Computed values

Crystal, Case, Functional, Result
reaction Ru(dmbd)* → Ru(CH3C(CH)C(CH2)CH3)* + H* on Ru(0001), "dmbd: 2,3-dimethylbutadiene", rev-vdW-DF2, "stretched C-H bond length in the TS geometry (bond breaking) 1.65 Å; ν‡ (magnitude of the imaginary frequency, fixed slab) 858 cm-1; q_Bader(ads) at the TS -0.31 e; ZPE correction to the forward barrier -0.22 eV"
elementary step (CH3)3CN* + O* → CH3C(CH2)(CH3)N* + OH* on Mo(111), -, rev-vdW-DF2, "stretched C-H bond length in the TS geometry (bond breaking) 1.48 Å; TS H···O distance (bond formation) 1.25 Å; ν‡ (magnitude of the imaginary frequency, fixed slab) 1436 cm-1; q_Bader(ads) at the TS -2.02 e; ZPE correction to the forward barrier -0.17 eV"
CH3C(O)CHCHCHC* → CH2C(O)CHCHCHC* + H* on Rh(211), -, rev-vdW-DF2, "stretched C-H bond length in the TS geometry (bond breaking) 1.49 Å; ν‡ (magnitude of the imaginary frequency, fixed slab) 843 cm-1; q_Bader(ads) at the TS -0.79 e; ZPE correction to the forward barrier -0.15 eV"